First-principles data

1. Ga₂In₂N₃Sb in R3m: PET-OMAD-S (machine-learned potential) shear modulus (Hill average) 24.77 GPa, Young's modulus (Hill average) 68.33 GPa, elastic constant C11 127.3 GPa, elastic constant C12 62.84 GPa, elastic constant C13 83.94 GPa, elastic constant C33 140.5 GPa
2. YLiSe₂ in R-3m: PET-OMAD-S (machine-learned potential) mean lattice thermal conductivity at 300 K 2.344 W/(m K), lattice thermal conductivity across the c axis at 300 K 2.883 W/(m K), lattice thermal conductivity along the c axis at 300 K 1.264 W/(m K), mean lattice thermal conductivity at 300 K with a single isotope of each element 2.371 W/(m K)
3. BiLi₂Rb₄Sb in Amm2, ε_[001] = +1.5%, uniaxial: TPSS calculated smallest direct gap 0.834 eV
4. Al₃InN₄ in P3m1: HSE06 hybrid DFT calculated smallest direct gap 2.671 eV
5. Zn₃BeTe₄ in P-43m, +3% biaxial (001) strain at constant perpendicular cell length: BLYP+D3(BJ)-ATM lowest optical phonon at the zone centre (negative if imaginary) 54.96 cm⁻¹, mean electronic relative permittivity 8.544, long-wavelength refractive index (mean over directions) 2.923
6. LaCd₂S₃ in P-3m1: r2SCAN meta-GGA density of states within about 0.2 eV of the Fermi level 0.403 states/eV per atom
7. TaNbW2Mo8 in P-1, +2.4% biaxial strain in the (100) plane: BEEF-vdW density of states within about 0.4 eV of the Fermi level 0.538 states/eV per atom, mean in-plane stress, positive in tension 9.103 GPa
8. PtK₂Sb₂ in Cmcm: GGA-PBEsol shear modulus (Hill average) 10.54 GPa, Young's modulus (Hill average) 26.48 GPa, Poisson's ratio (Hill average) 0.256, longitudinal speed of sound in a polycrystal 2.421 km/s, transverse speed of sound in a polycrystal 1.387 km/s, elastic Debye temperature 145.5 K
9. InSbS₃ in C2/m, (100) plane strained biaxially by -1%: HSE06+D3(BJ) calculated band gap 1.6 eV
10. Ti3InN in Pm-3m, +3% uniaxial strain along [001]: GGA-PBEsol lowest optical phonon at the zone centre (negative if imaginary) 166.1 cm⁻¹
11. Ca₄NSbTe in Cmcm: PET-OMat-S (machine-learned potential) formation energy -1.2 eV per atom
12. Ba6SrCa2Zn3 in Cmm2, +3% biaxial strain in the (001) plane, other dimensions held: HSE06 hybrid DFT density of states within about 0.4 eV of the Fermi level 1.034 states/eV per atom, energy relative to the unstrained cell 7.722 meV/atom, mean in-plane stress, positive in tension 0.868 GPa
13. Ba2LaNbO6 in I4/m, -1.6% uniaxial strain along [100]: PET-OMAD-S (machine-learned potential) (remark: without LO-TO splitting) highest zone-center phonon frequency 738 cm⁻¹
14. RhPdCa₂ in Fm-3m: revTPSS volume 20 Å³ per atom
15. Zn₅Ga₂Ag in I4/mmm: HSE06 hybrid DFT (remark: doubtful) density of states within about 0.2 eV of the Fermi level 0.253 states/eV per atom
16. FeAlSr₂O₆ in Fm-3m: DFT-LDA (remark: not the ground state; doubtful: the cell and its end members may not have kept one structure) energy of mixing from SrFeO3 and SrAlO3 in the Pm-3m structure -47.64 meV/atom
17. Ga₂Cu₂YMg in P-3m1: GGA-PBEsol bulk modulus 89 GPa
18. V₃Ti₂C₄ in C2/m, under 4 GPa: r2SCAN meta-GGA volume 10 Å³ per atom
19. Ga2AlAsSb2 in Imm2: LAK mean electron effective mass 0.23 electron masses
20. strontium orthosilicate in P2₁/m: GGA-PBEsol (remark: doubtful) hole mass (harmonic mean over directions) 3.101 m_e
21. TiPtAl in P63/mmc: r2SCAN meta-GGA volume 15 Å³ per atom
22. SrRa₄O₅ in I4/m: r2SCAN meta-GGA (remark: without LO-TO splitting) highest zone-center phonon frequency 297 cm⁻¹
23. hexagonal boron nitride, under 8 GPa: HSE06 hybrid DFT (remark: doubtful: the step to a band edge, which was taken from another method's bands, may not hold here) calculated band gap 5.4 eV [measured: BN (hexagonal, P63/mmc) at ambient pressure: band gap 6.4 eV (approximate)]
24. Fe₂Ni₃Co in P2/m: HSE06 hybrid DFT (remark: doubtful: the cell isn't fully relaxed) calculated band gap 0.0 eV